r2SCAN ΔSCF predicts that S on Si's site next to Te on Si's site in diamond cubic Si (Fd-3m) (charge 0, atom: Te with 3 Si at 2.57 Å and 1 S at 3.21 Å, part of the defect) (remark: such values missed their lab check, which had only other elements; one k-point can split like atoms by about 0.3 eV) has an initial-state Te 3d binding-energy shift with respect to the Te_Si defect with charge +2 of -1.64 eV.